DFT results

Compound	System	Method	Distance from the Cl atom to its nearest neighbour, Ge (charge +1) [Å]	Displacement of the Cl atom from the lattice site (charge +1) [Å]
argutite (GeO2)	substitutional Cl impurity at the O site (ClO)	DD-RSH-CAM	2.18	0.09